DFT results

Within LDA, tetragonal YPt5As (P4/mmm) is found to have a density of electronic states g(E) within roughly 0.4 eV on either side of the Fermi level of 0.249 states/eV per atom.

Within r²SCAN, In substituting for Zn (next to 4 Ir and 6 Zn) in LaIr4Zn8 (C2/m) (1 in 16) is found to have a density of electronic states g(E) within roughly 0.4 eV on either side of the Fermi level of 0.405 states/eV per atom.

Within r2SCAN+rVV10, monoclinic FeCoNi2B2 (Cm) is found to have a density of electronic states g(E) within roughly 0.4 eV on either side of the Fermi level of 0.671 states/eV per atom, a degree of spin polarisation around EF of -60.30 % and a maximum atom-resolved spin moment of 2.570 μB.

A neutral Al-on-La antisite in La3RhAl3Ge2 (P31m) (27-atom cell) was studied in PBEsol, where its density of electronic states g(E) within roughly 0.4 eV on either side of the Fermi level equals 0.445 states/eV per atom.

Hf3Zr2Ge3 (P63/mcm) was studied in PBEsol, where its density of electronic states g(E) within roughly 0.4 eV on either side of the Fermi level equals 0.506 states/eV per atom.

orthorhombic MnPd4Zn3 (Pmmm) was studied in LDA, where its density of electronic states g(E) within roughly 0.4 eV on either side of the Fermi level equals 0.314 states/eV per atom, its degree of spin polarisation around EF equals -24.75 % and its maximum atom-resolved spin moment equals 3.792 μB.

Within WC, cubic WRh7 (Fm-3m) is found to have a density of electronic states g(E) within roughly 0.4 eV on either side of the Fermi level of 1.078 states/eV per atom.

Within PBEsol, Ga substituting for Nb in A15 Nb3Pt (Pm-3n) (1 in 24) is found to have a density of electronic states g(E) within roughly 0.4 eV on either side of the Fermi level of 0.973 states/eV per atom.

Neutral Al_{Ni} in cubic MgRuNiAl (F-43m) (32 atoms/cell) was studied in optB86b-vdW, where its density of electronic states g(E) within roughly 0.4 eV on either side of the Fermi level equals 0.343 states/eV per atom.

Within PBEsol, tetragonal CuAl2O4 (I4_1/amd) is found to have a density of electronic states g(E) within roughly 0.4 eV on either side of the Fermi level of 0.485 states/eV per atom, a degree of spin polarisation around EF of -70.19 % and a maximum atom-resolved spin moment of 0.632 μB.

Ta substituting for Nb in NbW2Mo (Fm-3m) (6.25% Ta) was studied in HISS, where its density of electronic states g(E) within roughly 0.4 eV on either side of the Fermi level equals 0.373 states/eV per atom.

Within r2SCAN+SOC, orthorhombic WAlO4 (Cmmm) is found to have a density of electronic states g(E) within roughly 0.4 eV on either side of the Fermi level of 0.173 states/eV per atom.

Within HSEsol, Al_{Mo} in hexagonal Mo2Ga2C (P6_3/mmc) (site fraction 1/16) is found to have a density of electronic states g(E) within roughly 0.4 eV on either side of the Fermi level of 0.288 states/eV per atom.

Al_{Zn} in orthorhombic La3ZnO6 (Cmc2_1) (site fraction 1/4) was studied in r²SCAN, where its density of electronic states g(E) within roughly 0.4 eV on either side of the Fermi level equals 0.783 states/eV per atom.

Within HSE06, W2GeSi3 (P21/m) is found to have a density of electronic states g(E) within roughly 0.4 eV on either side of the Fermi level of 0.082 states/eV per atom.

Within HSE06, neutral v_{O} (site 1 of 4) in monoclinic V3MnO8 (C2) (24 atoms/cell) (remark: not the ground state) is found to have a density of electronic states g(E) within roughly 0.4 eV on either side of the Fermi level of 0.001 states/eV per atom, a cell spin magnetic moment of 12 μB and a maximum atom-resolved spin moment of 4.095 μB.

Ru7Rh (P-6m2) was studied in r²SCAN, where its density of electronic states g(E) within roughly 0.4 eV on either side of the Fermi level equals 0.850 states/eV per atom.

Within r²SCAN, Ti3NbMn4 (Pmmm) (remark: doubtful: the average over energy may be far from the value at the Fermi level itself, and can even change the other way) is found to have a density of electronic states g(E) within roughly 0.4 eV on either side of the Fermi level of 1.015 states/eV per atom.

Within MS0, Bi_{Sb} in trigonal HgSbP (P3m1) (site fraction 1/9) is found to have a density of electronic states g(E) within roughly 0.4 eV on either side of the Fermi level of 0.301 states/eV per atom.

Within HSE06, trigonal Y9In3O2 (P-3m1) is found to have a density of electronic states g(E) within roughly 0.4 eV on either side of the Fermi level of 0.705 states/eV per atom.

Si substituting for In in InTe (Fm-3m) (1 in 16) was studied in LDA, where its density of electronic states g(E) within roughly 0.4 eV on either side of the Fermi level equals 0.442 states/eV per atom.

Within r²SCAN, a neutral In interstitial in La10In3Sb3 (P-62m) (32-atom cell) is found to have a density of electronic states g(E) within roughly 0.4 eV on either side of the Fermi level of 0.940 states/eV per atom.

Cl_{Se} (next to 3 Zr) in trigonal ZrPtSe2Te2 (P3m1) (site fraction 1/8) was studied in r2SCAN+D3(BJ), where its density of electronic states g(E) within roughly 0.4 eV on either side of the Fermi level equals 0.265 states/eV per atom.

Within rev-vdW-DF2, Si_{Al} in orthorhombic SrNiAl2 (Cmcm) (site fraction 1/16) is found to have a density of electronic states g(E) within roughly 0.4 eV on either side of the Fermi level of 0.501 states/eV per atom.

Al_{Sn} in monoclinic ordered Sn0.125Si0.875 (P2_1/m) (site fraction 1/8) was studied in HISS, where its density of electronic states g(E) within roughly 0.4 eV on either side of the Fermi level equals 0.084 states/eV per atom.

cubic TaRhNi4 (F-43m) was studied in LDA, where its density of electronic states g(E) within roughly 0.4 eV on either side of the Fermi level equals 1.174 states/eV per atom.

Within PBEsol, Cd_{Au} in tetragonal BaAuSn3 (I4mm) (site fraction 1/5) is found to have a density of electronic states g(E) within roughly 0.4 eV on either side of the Fermi level of 0.329 states/eV per atom.

Mo_{Ti} in hexagonal Ti3IrPdIn3 (P-6) (site fraction 1/9) was studied in r²SCAN, where its density of electronic states g(E) within roughly 0.4 eV on either side of the Fermi level equals 0.642 states/eV per atom.

Within r2SCAN+rVV10, Mn_{Ni} in orthorhombic LaNi2Al5 (Immm) (site fraction 1/8) is found to have a density of electronic states g(E) within roughly 0.4 eV on either side of the Fermi level of 0.352 states/eV per atom, a degree of spin polarisation around EF of -7.48 %, a cell spin magnetic moment of 2.583 μB and a maximum atom-resolved spin moment of 2.906 μB.

Within optB88-vdW, tetragonal CaPd6Bi (P4/mmm) is found to have a density of electronic states g(E) within roughly 0.4 eV on either side of the Fermi level of 0.532 states/eV per atom.

La2YP2 (P4/mbm) was studied in vdW-DF-cx, where its density of electronic states g(E) within roughly 0.4 eV on either side of the Fermi level equals 0.796 states/eV per atom.

Within HSE06, hexagonal SmCuSi (P6_3/mmc) is found to have a density of electronic states g(E) within roughly 0.4 eV on either side of the Fermi level of 0.703 states/eV per atom, a degree of spin polarisation around EF of 70.15 % and a maximum atom-resolved spin moment of 5.148 μB.